harmonic transition-state theory on RPBE//rev-vdW-DF2 run on reaction Ni(acac)* + H* → Ni* + Hacac* on Al-terminated Ni2Al3(10-11), Hacac: acetylacetone (enol), acac: acetylacetonate (remark: the barrier may be far too high, as the path may not begin at the reactant's lowest pose; only an estimate, as no saddle converged) finished: log10 of the forward rate constant in s⁻¹ at 200 °C, per site at unit coverages = -8.8, log10 of the forward rate constant in s⁻¹ at 300 °C, per site at unit coverages = -5.0, log10 of the forward rate constant in s⁻¹ at 400 °C, per site at unit coverages = -2.3, log10 of the reverse rate coefficient in s⁻¹ per surface site at 300 °C, for unit coverages of the reacting species = 3.2
GGA-PBEsol run on NH₂/NH-terminated β-Si₃N₄(0001) (6.0 NH₂ nm⁻², 6.0 NH nm⁻²), band of the antisymmetric N-H stretch of hydrogen-bonded NH2 bonded to Si (one mode per cell) at the reacting site after the step N-H* + N-Hf(NH2)3* → (N)2Hf(NH2)2* + NH3 (earlier: HfCl4 binds at N-H and loses Cl as HCl, then NH3 replaces the grafted group's Cl with NH2, releasing HCl (three times)), lateral cell size 1.5 nm² (remark: such values missed their lab check in r2SCAN+rVV10; the product may have lower forms) finished: harmonic frequency = 3373 cm-1
DD-PBE0 on HSE06 geometries run on InGaZnO₄ [P2/m], Hf dopant on an In site adjacent to a Zn-on-Ga antisite, Ga and Zn ordered in rows, charge +1, spin 1/2, on the In site with 6 O at a mean 2.19 Å, about Cs symmetry, nucleus: O with 3 Zn at 1.97 to 1.98 Å and 1 Ga at 1.99 Å, 2.65 Å from the atom with the most spin finished: isotropic part of the ¹⁷O hyperfine tensor = -8.09 MHz, ¹⁷O anisotropic HFCC A_aniso (A∥ = A_iso + 2A_aniso) = -10.6 MHz, e²qQ/h for ¹⁷O = -1.46 MHz, Voronoi atomic spin population ρ = 0.058 electrons
GGA-PBEsol run on SiO₂(101) (α-cristobalite, 4.9 single silanols/nm²), band of the bend of CH bonded to two C and Hf (the 6th highest in wavenumber of 6 such; 6 modes per cell) at the reacting site after the step O-H* + HfCp2Me2 → O-Hf(C5H5)2Me* + CH4, lateral cell size 1.6 nm² (remark: such values missed their lab check in r2SCAN+rVV10; the product may have lower forms) finished: intensity-weighted mean harmonic frequency = 793 cm-1
r²SCAN+rVV10//rev-vdW-DF2 run on RhF₄* on Si-terminated RhSi(011) (MnP prototype, b < a < c) at a preadsorbed F coverage of 7.6 nm⁻², simulation cell of 1.58 nm² in the surface plane (remark: the same calculation in rev-vdW-DF2 missed its lab check on clean surfaces; the surface itself rearranges; an adsorbed state may be short-lived; the search may have missed a lower arrangement of the layer) finished: E_ads (negative if bound) = -5.23 eV, ΔE_ads relative to the clean surface (positive = weaker adsorption) = 1.12 eV
harmonic transition-state theory on r²SCAN+rVV10//rev-vdW-DF2 run on the reaction CoCl2* → CoCl* + Cl* on Co/Si-terminated CoSi(100) precovered with 6.8 CH3 per nm², 1.17 nm² cell (remark: the same calculation in rev-vdW-DF2 missed its lab check on clean surfaces' barriers; the energy of spin polarization is rev-vdW-DF2's; the layer rearranges into a higher form than its reference, and a lower one may exist; the barrier may be too high, as the path starts above the reactants' lowest state; the slab's lower magnetic state isn't used) finished: log10 of the reverse rate coefficient in s⁻¹ per surface site at 300 °C, for unit coverages of the reacting species = 3.2
transition-state theory with Eckart tunneling on ωB97M-V//ωB97X-D3(BJ) run on gas-phase ligand-exchange reaction VOCl₃ + Al(C₂H₅)₃ → VO(C₂H₅)Cl₂ + Al(C₂H₅)₂Cl (remark: not checked against measurements; a lower saddle may exist; one step's saddle wasn't found in DFT; overstated, as the saddle lies below the reactants) finished: high-pressure-limit log₁₀(reaction efficiency per collision) at 100 °C = -5.1, high-pressure-limit log₁₀(reaction efficiency per collision) at 200 °C = -5.4, high-pressure-limit log₁₀(reaction efficiency per collision) at 300 °C = -5.6, high-pressure-limit log₁₀(reaction efficiency per collision) at 400 °C = -5.7
PBEsol on HSE06 geometries run on diamond cubic Si, substitutional Te dopant adjacent to a F interstitial, charge 0, spin 1/2, about C3v symmetry, nucleus: Si with 3 Si at 2.34 Å and 1 Te at 2.61 Å, with the most spin, mean of 3 alike (remark: the cell is far too small for this state; sensitive to the k-mesh) finished: Voronoi atomic spin population ρ = 0.052 electrons
rev-vdW-DF2 run on IrCl₃* dissociation to IrCl₂* + Cl* on B/Ir(111) with 21.3 B atoms/nm², simulation cell of 1.03 nm² in the surface plane (remark: this method missed its lab check on clean surfaces' barriers; the surface itself rearranges; it may split as it lands; the barrier may be too high, as the path starts above the reactants' lowest state; the saddle has no imaginary mode on a rigid slab; the search may have missed a lower arrangement of the layer) finished: forward barrier Ea,fwd, referenced to the adsorbed reactant = 0.41 eV
LAK on r²SCAN geometries run on amorphous In-Zn oxide (In:Zn = 1:3), metal with a share of the trapped electrons at an O vacancy (charge 0) (remark: such values missed their lab check, which had only other elements; a learned potential made the glass; most sites may ionize in a larger cell; some sites include a lasting rearrangement of the glass) finished: average absolute ¹¹⁵In quadrupole coupling constant C_Q for the 5 sites where In is bonded to 5 O = 217 MHz
GGA-PBEsol run on Nb [Im-3m], S on Nb's site (remark: this method makes the host too soft in shear; it may have changed its form; this method missed its lab check) finished: ΔEf at +2% biaxial strain in the (110) plane, lowest-energy defect orientation = -89 meV, ΔE_form (+1% strain, uniaxial stress ∥ [100], most stable orientation) = -17 meV
HSE06 + transition-state theory with r²SCAN prefactors run on Cl on O's site in amorphous In-Ga-Zn oxide (In:Ga:Zn = 1:4:1), mean over sites (remark: a learned potential made the glass; not checked against measurements; a lower hop is often missed; one hop doesn't show how mobile it is) finished: log10 Γ for the lowest-barrier hop of Cl to another site, Γ in s⁻¹, q = +1, 100 °C = -11.1, log10 Γ for the lowest-barrier hop of Cl to another site, Γ in s⁻¹, q = +1, 250 °C = -4.2, log10 Γ for the lowest-barrier hop of Cl to another site, Γ in s⁻¹, q = +1, 400 °C = -0.4
r²SCAN run on Al₃Sc [Pm-3m], L12 structure, uniaxial-strain loading normal to (111) (transverse strains zero) finished: E_strain at tensile strain ε = 1.2% = 1.6 meV/atom, E_strain at tensile strain ε = 3% = 9.2 meV/atom, E_strain at tensile strain ε = 6% = 33.7 meV/atom, E_strain at tensile strain ε = 9% = 69.2 meV/atom, E_strain at tensile strain ε = 12% = 112.8 meV/atom, E_strain at tensile strain ε = 15% = 161.6 meV/atom
r²SCAN run on non-crystalline Ga-Zn oxide of metal composition Ga:Zn = 2:1, O atom (bonded to 3 Ga at 1.84 to 1.90 Å), undefected host, quenched structure no. 7 (remark: such values missed their lab check; a learned potential made the glass) finished: C_Q (e²qQ/h) of ¹⁷O = 5.09 MHz, EFG tensor asymmetry = 0.24
PBEsol on HSE06 geometries run on zinc-blende GaAs [F-43m], Cr dopant on a Ga site, charge 0, spin 3/2, about C3v symmetry, nucleus: Ga with 4 As at 2.44 to 2.45 Å, 4.1 Å from the atom with the most spin, mean of 3 alike finished: Voronoi atomic spin population ρ = 0.021 electrons
r²SCAN run on additional Cl atom in a-Ru₇₂B₂₈, averaged over supercells, no ZPE correction (remark: not checked against measurements; one hop may have a higher saddle; leaves out a cell with no converged saddle; for H in metallic glasses such barriers are mostly above the measured ones; a learned potential made the glass) finished: permeability activation energy EΦ per atom referenced to Cl₂(g) = 4.56 eV
RPBE run on a 2-atom Mn cluster on bare RuO2(110), lowest form found, unreacted with the surface (remark: the same calculation in r2SCAN+rVV10 missed its lab check; the slab's magnetism may be an artefact) finished: cluster binding energy per atom vs. separated adatoms on the surface (positive = bound) = -0.17 eV, dissociation energy for loss of one atom as an isolated adatom = -0.34 eV, binding energy per atom relative to free atoms (positive = bound) = 2.98 eV
HSE06 run on zinc-blende ZnS [F-43m], Cr on Zn's site, net spin 3 μB at charge +1 and 4 μB at charge 0 finished: configuration-coordinate difference ΔQ between the q = +1 and q = 0 equilibrium geometries = 2.56 amu^½ Å, max. atomic displacement, +1/0 = 0.18 angstrom
r²SCAN ΔSCF on r²SCAN+rVV10 geometries run on clean (100) facet of the cubic polymorph of TaN (distorted structure), surface Ta atom (bonded to 5 N, and to Cl of the adsorbate; 0.6 Å below the adsorbate-free surface's top heavy atom) beside reacted SiCl2 (split into ClSi (on N and Ta) and Cl (on Ta)), adsorbed at a surface density of 0.65 × 10¹⁴ per cm² (remark: its lab check passed, but had no case like this; the thin slab distorts; the surface is metastable, as it has a lower form; includes a rearrangement of the slab; the slab is probably too thin, so it may be 0.4 eV off; its calibration, in a metal, may not carry over; other products may be lower) finished: Ta 4f7/2 core-level binding energy (CLBE, Fermi-level reference, aligned to one measured peak) = 24.34 eV
PBE0-D3(BJ)//ωB97X-D3(BJ) run on homogeneous gas-phase protolytic reaction between SiCl(CH₃)₃ and CH₃CH₂OH producing Si(CH₃)₃(OCH₂CH₃) and HCl (remark: the same calculation in ωB97M-V missed its lab check on activation energies) finished: activation enthalpy at 298 K relative to the separated reactants on the singlet surface = 89.1 kJ mol⁻¹
B3LYP-D4/C-PCM run on first transition state, in water, for H₂O₂ cleaving the Zr-O bond of Zr(OH)₂F-OZr(OH)₃ (cluster representation of ZrO₂) without breaking its own O-O bond, 3 further explicit waters, etchant at 1 mol/L, a path on which the metal first binds the new group; at this point: Zr-O forms finished: internuclear distance of the scissile Zr–O bond to the leaving group = 1.972 angstrom, imaginary frequency (absolute value) = 110 cm-1, length of the partially formed Zr-O bond = 3.135 angstrom, angle between the forming bond and the leaving-group bond = 76 deg
r²SCAN run on non-crystalline Ga-Zn oxide of metal composition Ga:Zn = 1:5, Zn atom (bonded to 4 O; 3.53 Å from the defect) at an O vacancy (charge 0; the missing O was bonded to 1 Ga and 3 Zn; nearest metals Ga at 1.6 Å, Zn at 1.7 Å, Zn at 2.6 Å, Zn at 2.8 Å and Ga at 3.2 Å) (remark: such values missed their lab check; a learned potential made the glass) finished: zinc-67 quadrupolar coupling C_Q = 23.5 MHz, EFG tensor asymmetry = 0.88
optB88-vdW//rev-vdW-DF2 run on reaction Mo(N(CH3)2)4* → Mo(N(CH3)2)3* + N(CH3)2* on Si-terminated tetragonal MoSi2(112) precovered with 4.8 H per nm², simulation cell of 1.65 nm² in the surface plane (remark: the same calculation in rev-vdW-DF2 missed its lab check on clean surfaces' barriers; the saddle has no imaginary mode on a rigid slab; the surface itself rearranges) finished: forward barrier Ea,fwd, referenced to the adsorbed reactant = 0.43 eV
r²SCAN-D4//ωB97X-D3(BJ) run on the gas-phase ligand exchange SnH3Cl + AlH3 → SnH4 + AlH2Cl (remark: not checked against measurements) finished: enthalpy of reaction at 298 K = -82.5 kJ mol⁻¹